DFT results

In experiments on CuGaTe2 (I-42d), the band gap is 1.23 eV (chalcopyrite). When chalcopyrite CuGaTe2 (I-42d) is calculated with DFT-HSE06, the theoretical largest eigenvalue gap in the neighborhood of the Fermi level is 1.362 eV and the theoretical energy of the lowest unoccupied state relative to the highest occupied state is 1.362 eV.

When the (001) surface plane of CoNi (C2/m) (thickness t = 11.3 Å) is calculated with DFT-PBEsol, the work function Φ is 5.03 eV.

We ran DFT-PBEsol on Ge(Ga) (site 1 of 3) in La2Rh3PdGa4 (C222) (1-in-12 replacement) and found that its mean density of states in a window of roughly ±0.4 eV centred on EF is 0.646 states/eV per atom.

We ran MACE-MPA-0 (machine-learned potential) on CuMnBiSe3 (P21/m) (remark: not the ground state) and found that its lowest ω_opt(Γ) (< 0 if imaginary) is 16.75 cm-1.

When an ultrathin sheet of TaMoS3Te (P2/m) (2 layers thick) is calculated with DFT-HSE06, the work function Φ is 6.00 eV.

When Ca5Ir3S12 (P-62m) is calculated with SevenNet-l3i5 (machine-learned potential), the second-order elastic constant C44 is 22.70 GPa, the maximum zone-centre vibrational frequency of the computational cell is 336.6 cm-1, the polycrystalline Poisson's ratio ν (Hill average) is 0.324, the longitudinal wave velocity of the polycrystalline aggregate is 4.318 km s⁻¹, the polycrystalline shear wave velocity is 2.204 km s⁻¹ and the elastic Debye temperature θD is 266.2 K.

When a neutral Cr-on-Li antisite (site 2 of 2) in Li5CrCl8 (Cmmm) (28-atom cell) is calculated with DFT-r2SCAN, the total magnetization of the cell is 11 μB and the largest local spin magnetic moment μ_spin is 3.742 μB.

We ran DFT-r2SCAN on Cu substituting for Mg in wolframite-type MgWO4 (P2/c) (25% Cu) and found that its total magnetization of the cell is 1 μB and its largest local spin magnetic moment μ_spin is 0.723 μB.

We ran DFT-HSE06 on a sheet of In6Ga2TeSe7 and found that its theoretical largest eigenvalue gap in the neighborhood of the Fermi level is 2.291 eV and its theoretical energy of the lowest unoccupied state relative to the highest occupied state is 2.291 eV.

When N substituting for O (site 3 of 3) in Y2ZrO5 (C2/c) (1 in 20) is calculated with DFT-PBEsol, the ΔE_sub is 5.40 eV.

When Sb(Te) (site 1 of 5) in Mg2Cd2ZnTe5 (Cm) (1-in-15 replacement) is calculated with r2SCAN+D3(BJ)-ATM (remark: doubtful: the moment doesn't fit the electron count, so bands are partly filled on this k-mesh), the total magnetization of the cell is 0.556 μB and the largest local spin magnetic moment μ_spin is 0.158 μB.

When the (100) surface of Cs2PtH4 (P42/mnm) (9.1 Å film) is calculated with HSE12s (remark: doubtful: it includes the strain energy of another functional's geometry), the surface energy γ is 0.17 J m-2.